Crystal & Space group & System & Theory & Remark & Result \\
\hline
gas-phase reaction AlCl2(NH2) → AlCl(NH2) + Cl & - & - & a collision-limit estimate on ωB97M(2)//PBE0-D3(BJ) & not checked against measurements & upper limit of log10 k∞ (k∞ in s⁻¹) at 200 °C -37.3; upper limit of log10 k∞ (k∞ in s⁻¹) at 300 °C -27.8; upper limit of log10 k∞ (k∞ in s⁻¹) at 400 °C -21.2 \\
RuAl & Pm-3m & (301) surface, unreconstructed, vicinal to Al-ended (100), lowest-energy edge termination in PBEsol at midway chemical potentials, whose least coordinated atom is Al with 6 neighbours, with 0.5 more Al atoms per period than the crystal and its terraces would have & LDA on rescaled PBEsol geometries & not checked against measurements & work function Φ 3.92 eV \\
polar orthorhombic (Pca21) Hf0.5Zr0.5O2 with Si on 6.25% of the cation sites & - & clamped to the polar phase's (001) plane at -2% biaxial strain, in its own lowest orientation, one quasi-random Hf15Zr15Si2O64 cell & HSE06 on r2SCAN+rVV10 geometries & not checked against measurements & highest occupied energy level vs. that of the ferroelectric Pca2_1 film, aligned on the anions -0.04 eV; CBM position referenced to the CBM of the polar Pca21 film, using anion alignment 0.09 eV \\
amorphous In-Ga-O with In:Ga = 1:1 & - & O atom (bonded to 2 In and 2 Ga at 1.87 to 2.48 Å), quenched sample no. 1, free of defects & HSE06 on r2SCAN geometries & such values missed their lab check; a learned potential made the glass & electric quadrupole coupling constant C_Q of the O-17 nucleus -3.29 MHz \\
M-phase (P21/c) HfO2 (-111) film with 6 layers of metal ions and vacuum on both sides & - & unpassivated, 44 Å² cell containing 2 Dy_Hf and 1 oxygen vacancy, dopants in the first cation layer at the surface & PBEsol on r2SCAN+rVV10 geometries & not checked against measurements & solution energy (taking up bixbyite Dy2O3 and giving off monoclinic HfO2) -0.352 eV per Dy; Δ(E_vac,near − E_vac,far) on doping (faces near to and far from the dopants) -1.05 eV \\
sinoite (Si2N2O) & - & B substitutional on Si (B_Si), charge -1, atom: O with 1 B at 1.48 Å and 1 Si at 1.60 Å, 1.5 Å from the defect & PBEsol ΔSCF on r2SCAN geometries & such values missed their lab check & O 1s BE shift vs. pristine crystal -1.47 eV \\
clean (0001) surface of ruthenium & - & reaction RuCpEt(CO)2 → C9H9O2Ru* + H* (by C-H scission; RuCpEt(CO)2 = dicarbonyl(cyclopentadienyl)(ethyl)ruthenium) at a full inhibitor layer of bis(dimethylamino)dimethylsilane (bound by SiMe2(NMe2)2 → SiC6H17N2* + ½ H2; 1.9 per nm²), in-plane cell area 1.57 nm² & rev-vdW-DF2//r2SCAN+rVV10 & not checked against measurements; an unconfirmed saddle; the inhibitors move aside, over an unknown barrier & ETS relative to the separated reactants 0.67 eV; activation barrier relative to the adsorbed state 1.20 eV; ΔETS, inhibited minus uninhibited surface, each at its best site 3.20 eV \\
Ti in place of one Mo atom 4.4 Å below the Mo(110) surface & - & - & BEEF-vdW on rescaled rev-vdW-DF2 geometries & the same calculation in rev-vdW-DF2 missed its lab check on pure metals & substitutional formation energy E_form (Ti supplied by solid titanium, Mo removed to solid molybdenum) -0.87 eV \\
4H-SiC & P6_3mc & complex of a F substitutional on C and a F interstitial (F_C–F_i), 4H polytype, charge +1, spin 1/2, on the quasi-cubic site of C, about C1 symmetry, nucleus: Si with 1 F at 1.76 Å and 3 C at 1.83 to 1.85 Å, 3.64 Å from the atom with the most spin & r2SCAN on HSE06 geometries & probably depends on the cell's size & local spin population from Voronoi analysis 0.086 electrons \\
In-O bond breaking by HCl(aq) in In2O3 modeled as an In(OH)2(H2O)-OIn(OH)2(H2O) cluster & - & microsolvated by 3 additional H2O, c(preassociated etchant) = 1 mol/L, entering ligand first adds to the metal center & PBE0-D3(BJ)/SMD//B3LYP-D4 & this method missed its lab check; includes the metal's uptake of water; the metal may hold too few waters; forms with a further bridge, which can be much lower, were left out & G(reactant complex) − G(separated reactants) at 25 °C -71.7 kJ/mol; G_rel of the 1st TS (forming In–Cl bond, 25 °C, zero at separated reactants) -61.3 kJ/mol; G_rel of the intermediate after coordination of a new non-water ligand to the metal and before bond cleavage (25 °C, reference: separated reactants) -95.9 kJ/mol; Gibbs free energy ΔG at 25 °C of the second transition state, in which the In–O bond breaks and H is transferred, referenced to infinitely separated reactants -67.2 kJ/mol; free energy of the product complex with respect to the isolated reactants at 25 °C -80.6 kJ/mol \\
a shorted capacitor of tetragonal (P42/nmc) HfO2 (100) between Mo(110) electrodes & - & 8 cation planes thick, clamped to the polar phase's lattice, pseudocubic indices, fourfold axis in the plane along the polar phase's long axis, bcc Mo strained to fit the film, abrupt single-domain model & TASK on r2SCAN+rVV10 geometries & not checked against measurements & magnitude of the out-of-plane electric field in the film 0.1 MV/cm \\
amorphous MoO3 with 4.1 OH per nm² (a model of molybdenum's native oxide) & - & reaction O-[C3H9Si]* + Hf(NMe2)4 → O-Hf(NMe2)3* + [C3H9Si]NMe2 (Hf(NMe2)4 = tetrakis(dimethylamido)hafnium) at a full inhibitor layer of (dimethylamino)trimethylsilane (bound by SiMe3(NMe2) + H* → SiC3H9* + C2H7N; 2.7 per nm²), 1.46 nm² cell, gas at 10 Pa & transition-state theory on r2SCAN+rVV10 & not checked against measurements; a structure isn't fully relaxed; from a constrained structure, not a true saddle; one patch of a glass that a learned potential made; with estimated vibrations & log10 of the pre-exponential factor for the reaction from the adsorbed state in s⁻¹ at 250 °C 11.8; log k (base 10, k in s⁻¹) for the surface reaction from the adsorbed state at 250 °C -9.9 \\